Computed values

Within HSE06, BOF [Pmn21] is found to have a calculated band gap of 11.2 eV.